First-principles data

When the gas-phase reaction Al(N(CH3)2)I2 → AlI2 + N(CH3)2 is calculated with PBE0-D3(BJ) (remark: not checked against measurements), the ΔrH(298 K) is 352.7 kJ/mol and the ΔrS(298 K, 1 bar) is 193 J/(mol K).
We ran r2SCAN on HSE06 geometries on the Hᵢ-Hᵢ complex in α-Al₂O₃ (space group R3̄c, No. 167) (charge +1, spin 1/2, about C1 symmetry, nucleus: O with 4 Al at 1.88 to 2.01 Å and 1 H at 1.93 Å, 1.93 Å from the atom with the most spin) (remark: this charge is never the stable one; in a test radical the isotropic part was over 25% off the all-electron value) and found that its isotropic hyperfine interaction with the oxygen-17 nucleus is -38.8 MHz and its ¹⁷O anisotropic HFCC A_aniso (A∥ = A_iso + 2A_aniso) is -11.7 MHz.
We ran RPA@PBEsol//r2SCAN+rVV10 on EtOH adsorbed on α-cristobalite SiO2(101) with 4.9 F per nm² (coverage 0.61 per nm², intact) (remark: not checked against measurements) and found that its adsorption energy, negative when adsorption is favourable is -0.35 eV.
When the point defect W_Si in RuSi (space group Pm3̄m, No. 221) is calculated with DFT-r2SCAN, the ΔV_rel, 216-site supercell is 7.8 Å3, the nearest defect atom–Ru distance is 2.56 Å and the Bader charge on the W point-defect atom is 1.05 e.
We ran transition-state theory on HSE06-D3(BJ)//r2SCAN+rVV10 on the reaction [C6H7N]* + MoCl5 → [C6H7N]·MoCl5 at a full inhibitor layer of aniline (bound by aniline → C6H6N* + H*; 1.7 per nm²) on bare amorphous HfO2 (1.19 nm² cell, gas at 10 Pa) (remark: not checked against measurements; one patch of a glass that a learned potential made; with estimated vibrations) and found that its log10 of the net rate per site in s⁻¹ at 250 °C, for this reaction in the absence of competing ones is -17.9, its log10 of the net rate per site in s⁻¹ at 400 °C, for this reaction in the absence of competing ones is -9.4 and its log10 of the net rate per site in s⁻¹ at 550 °C, for this reaction in the absence of competing ones is -4.0.
We ran DFT-r2SCAN on an O atom (bonded to 3 In and 1 Ga; 2.45 Å from the defect) at an O vacancy (charge 0; the missing O was bonded to 3 In; nearest metals In at 1.7 Å, In at 1.9 Å, In at 2.3 Å, In at 3.1 Å and Ga at 3.3 Å) in amorphous phase of In-Ga-Zn-O with 2:1:1 cation stoichiometry (remark: not checked against measurements; a learned potential made the glass; with the core hole its sign may differ) and found that its initial-state chemical shift of the O 1s binding energy from its mean in the defect-free film is -0.10 eV and its initial-state chemical shift of the O 1s XPS binding energy from the same atom's defect-free value is 0.20 eV.
When a Ga atom (bonded to 5 O; 3.35 Å from the defect) at interstitial H (charge +1; as a hydroxyl; nearest metals In at 2.5 Å, In at 2.7 Å, Ga at 2.7 Å, Ga at 2.9 Å and In at 3.1 Å) in amorphous InGaZnO4 is calculated with LAK on r2SCAN geometries (remark: such values missed their lab check; a learned potential made the glass), the quadrupole interaction constant C_Q of the ⁷¹Ga nucleus is 20.5 MHz.
When a Ga atom (bonded to 4 O; 3.84 Å from the defect) at an O vacancy (charge 0; the missing O was bonded to 2 In, 1 Ga and 1 Zn; nearest metals Zn at 1.7 Å, Ga at 1.7 Å, In at 2.6 Å, In at 3.0 Å and In at 3.7 Å) in amorphous phase of In-Ga-Zn-O with 3:2:1 cation stoichiometry is calculated with DFT-r2SCAN (remark: not checked against measurements; a learned potential made the glass; with the core hole its sign may differ), the initial-state chemical shift of the Ga 1s binding energy from its mean in the defect-free film is -0.07 eV and the initial-state chemical shift of the Ga 1s XPS binding energy from the same atom's defect-free value is 0.03 eV.
When an O atom (neighbours Ga at 1.96 Å (which has 5 O), Ga at 1.97 Å (5 O), Ga at 2.01 Å (6 O); 2.62 Å from the defect) at interstitial H (charge -1; as H on metal; nearest metals Ga at 1.5 Å, Ga at 3.0 Å, Ga at 3.1 Å, Ga at 3.1 Å and Ga at 3.2 Å) in amorphous Ga2O3 is calculated with LAK ΔSCF on r2SCAN geometries (remark: not checked against measurements; a learned potential made the glass; usually not the lowest form at this charge; without the cell's charged background, about 0.2 eV higher per unit of positive charge), the O 1s BE shift vs. mean O BE of the defect-free film is -1.36 eV.
We ran HISS on defect complex of an oxygen vacancy and an added hydrogen atom near the a-Al₂O₃/a-InGaZn₄O₇ heterointerface (6.4 Å into the amorphous InGaZn4O7 from interface 1) (remark: one site in one model; a lower structure may be missing; the passivant doesn't stay bonded at the defect; includes a wider rearrangement of the stack; not checked against measurements) and found that its reaction energy for defect passivation using H₂ molecules as source or sink of atoms, Fermi level at the middle of the amorphous InGaZn₄O₇ band gap (exothermic negative) is -1.98 eV.
We ran ωB97M-V//ωB97X-D3(BJ) on gaseous MoCpF⁻ (anion of: (cyclopentadienyl)fluoromolybdenum) and found that its ground-state spin multiplicity (2S + 1) is 2.
When CO* on Ni/Si-terminated NiSi(111) (1.16 nm² cell) is calculated with optB88-vdW//rev-vdW-DF2 (remark: not checked against measurements), the E_ads per adsorbate at 0.9 nm⁻² (average, negative = bound) is -1.01 eV, the E_ads per adsorbate at 3.5 nm⁻² (average, negative = bound) is -1.15 eV, the E_ads per adsorbate at 5.2 nm⁻² (average, negative = bound) is -1.18 eV, the E_ads per adsorbate at 6.9 nm⁻² (average, negative = bound) is -1.03 eV, the E_ads per adsorbate at 8.6 nm⁻² (average, negative = bound) is -0.93 eV and the E_ads per adsorbate at 10.4 nm⁻² (average, negative = bound) is -0.83 eV.
When a wurtzite AlN (0001) film sandwiched between short-circuited VO₂-terminated SrVO₃(001) electrodes (8 cation planes thick, cubic perovskite SrVO3 strained to fit the film, abrupt single-domain model, planes counted from the interface that the polarization points away from) is calculated with r2SCAN+rVV10 (remark: not checked against measurements; an electrode reconstructed), the electronic density of states D(EF) in cation layer 7 is 0.00064 per eV per cation and the electronic density of states D(EF) in cation layer 8 is 0.0030 per eV per cation.
We ran DFT-r2SCAN on the Σ3 (112) twin boundary in B20 CoSi (remark: not checked against measurements) and found that its specific grain boundary energy is 1.193 J/m2 and its excess volume per unit area is 0.19 Å.
We ran r2SCAN+rVV10 on Ba:ZrO₂ in the antipolar Pbca phase, 3.12 cation% Ba, with compensating V_O on 1.56% of O sites (stress-free, one quasi-random Zr31BaO63 cell) and found that its mean Ba charge state from Bader partitioning, positive for electron loss is 1.54 e, its mean Zr charge state from Bader partitioning, positive for electron loss is 2.68 e and its mean O charge state from Bader partitioning, positive for electron loss is -1.34 e.
When w-AlN with 8.33% P on the anion sublattice (stress-free, Al48P4N44 cell) is calculated with DFT (LDA), the longitudinal acoustic velocity along c (open circuit) is 10.76 km s⁻¹.
When a surface Si atom (bonded to 2 Si, and to 2 O of the adsorbate; 1.1 Å below the adsorbate-free surface's top heavy atom) beside intact adsorbed RuO4 on Si(100)-(2×1), with one Cl on each dimer atom (coverage 0.85 per nm²) is calculated with r2SCAN ΔSCF on r2SCAN+rVV10 geometries (remark: its lab check passed, but had no case like this; at best metastable, as a reacted form is lower; a bond of the surface opens), the Si 2p3/2 XPS peak position on a binding-energy scale zeroed at the adsorbate-free surface's vacuum level and calibrated with one measured line is 106.31 eV, the XPS chemical shift of Si 2p3/2 from the substrate component is 1.39 eV, the initial-state contribution to the Si 2p3/2 core-level shift relative to the substrate peak is 0.85 eV and the Si 2p3/2 core-level shift from the substrate line (final-state part only) is 0.54 eV.
When gas-phase I atom loss from SiI⁺ to form Si⁺ is calculated with ωB97M-V//ωB97X-D3(BJ) (remark: not checked against measurements), the dissociation energy D_0 is 3.80 eV.
When Mg-substituted polar orthorhombic ZrO₂ with Mg on 3.12% of cation sites and 1.56% of the O sites vacant to compensate it ((111) film at 0% biaxial strain, one quasi-random Zr31MgO63 cell, lowest unconstrained path found for polarization reversal in 32 formula units) is calculated with r2SCAN+rVV10 (remark: not checked against measurements; its saddle is one of uniform reversal), the polarization reversal barrier is 28.6 meV per formula unit.
When S at a (101̄1)[12̄10] STGB in hcp Ru (substituting for Ru, 7.6 solute atoms per nm²) is calculated with PBEsol + Landauer transport (remark: the same calculation in r2SCAN missed its lab check on pure metals' clean boundaries; the solute changed the boundary's structure; may not be converged), the added area-specific resistance vs. the undoped boundary is 0.526 fΩ m², the area-specific resistance is 0.810 fΩ m², the average electron reflection coefficient is 56.7 % and the ballistic Landauer conductance per unit area is 0.7004 ×10¹⁵ S/m².
When an O atom (bonded to 1 Ga and 3 Zn at 1.85 to 2.24 Å) in amorphous phase of In-Ga-Zn-O with 1:1:2 cation stoichiometry (defect-free, quenched sample 6) is calculated with r2SCAN with semicore states (remark: such values missed their lab check; a learned potential made the glass), the nuclear quadrupole coupling constant C_Q of ¹⁷O is -2.79 MHz.
We ran rev-vdW-DF2//r2SCAN+rVV10 on a neutral O atom on C's site in H-capped 4H-SiC(0001) (0.98 nm² cell) (remark: r2SCAN+rVV10 missed its lab check; includes a rearrangement of the surface) and found that its segregation energy from the sixth atomic layer to the second atomic layer (negative if favourable) is -0.70 eV and its segregation energy from the sixth atomic layer to the fourth atomic layer (negative if favourable) is -0.08 eV.
When defect-pyrochlore-type PbSnO₃ (stress-free, space group Ima2) is calculated with r2SCAN+rVV10 (remark: not checked against measurements; the defect-pyrochlore cell's phonons weren't tested), the min(a, b, c) is 10.643 Å, the second-largest lattice parameter is 10.643 Å, the longest unit-cell edge is 11.050 Å, the V per formula unit is 78.23 Å3 and the maximum deviation of the atoms from their ideal crystallographic positions is 2.07 Å.
We ran HISS on interstitial O near the interface of amorphous HfO2 on amorphous InGaZnO4 (3.9 Å into the amorphous HfO2 from interface 1, bonded to 3 Hf + 1 O at charge +2, bonded to 3 Hf at charge -2, Fermi level at the VBM of amorphous InGaZnO4, against O2 molecules) (remark: one site in one model; includes a wider rearrangement of the stack; the defect moves or rebonds away from this site; not converged with the cell's size; its depth differs with its charge; not checked against measurements) and found that its formation energy of the defect with charge q = -2 is 4.60 eV.